Computed values

compound  space group  system  theory  work function [eV]
SrCa3Pt  Pbcm  (001) surface  DFT (r2SCAN)  2.59
Ca2Pd3AuSi4  P-4m2  (112) surface  DFT (r2SCAN)  4.20
Zr2Al  I4/mcm  (312) surface  DFT (r2SCAN)  3.84
(10-11)-oriented Ti2NbMo2 surface  R-3m  -  DFT (r2SCAN)  3.42